r2SCAN predicts that a (110) surface slab of MgSbSe₂Br (slab thickness of about 11 Å, indexed in the ordered cell, Br atoms nearest the surface replaced with I) has an ionization potential of 6.0 eV.
HISS predicts that a neutral Nb vacancy (site 2 of 5) in TiNb12Al3 [Pmmm] (32-atom cell) has a density of states within about 0.4 eV of the Fermi level of 0.754 states/eV per atom.
AM05 predicts that tetragonal FePdAl₂(110) surface [P4/mmm, no. 123] (4.1-Å-thick slab) (remark: doubtful: it includes the strain energy of another functional's geometry) has a surface energy of 2.0 J/m2.
PBEsol predicts that a neutral chromium-site vacancy (V_Cr) in tetragonal CrFe₂Ni₉ [P4/mmm, no. 123] (48 atoms per supercell, pure elements as reference) has a formation energy of 1.4 eV.
r2SCAN+rVV10 gives hexagonal HfCu₂(112̄0) surface [P6/mmm, no. 191] (12.7-Å-thick slab) a work function of 4.4 eV.
HSE06 predicts that nickel at the platinum position (Ni_Pt) in orthorhombic La₂PtAuZn₄ [Amm2, no. 38] (1/4 substitution) has a substitution energy of 1.7 eV.
PBEsol gives nitrogen at the oxygen position (N_O) (next to 2 Bi and 2 In) in monoclinic In₂BiO₅ [C2/c, no. 15] (1/20 substitution) a substitution energy of 3.3 eV.
r2SCAN+D3(BJ)-ATM+SOC gives silver at the mercury position (Ag_Hg) in cubic ordered Hg₀.₂₅Zn₀.₇₅S [P4̄3m, no. 215] (1/4 substitution) a substitution energy of 1.1 eV.
HSEsol predicts that trigonal Zr₃AlCN [P3̄m1, no. 164] has a density of states within about 0.4 eV of the Fermi level of 0.305 states/eV per atom.
HSE06 predicts that the (11-20) surface of Zr3TiAs4 [P3m1] (9.3 Å film) has a work function of 4.0 eV.
PBEsol gives the (11-20) surface of CoCu3 [P-6m2] (7.5 Å film) a work function of 4.5 eV.
LDA gives sodium at the calcium position (Na_Ca) in tetragonal CaScSe₂ [P4/mmm, no. 123] (1/8 substitution) (remark: doubtful: it includes the strain energy of another functional's geometry) a substitution energy of 1.1 eV.
HSE06 predicts that the (010) surface of SbAlTe3 [P21/m] (8.1 Å film) has a calculated smallest direct gap of 1.782 eV.
r2SCAN predicts that a neutral Na vacancy in KNa2Au3P2 [R-3m] (32-atom cell, from the pure elements) (remark: doubtful) has a formation energy of 1.6 eV.
vdW-DF-C09 gives a neutral Hg vacancy (next to 4 Te) in Hg5SSeTe3 [Cm] (30-atom cell, from the pure elements) (remark: doubtful: it includes the strain energy of another functional's geometry) a formation energy of 1.3 eV.
LDA gives the (010) surface of MgCdSSe [Pm] (6.2 Å film) an ionization potential of 6.1 eV.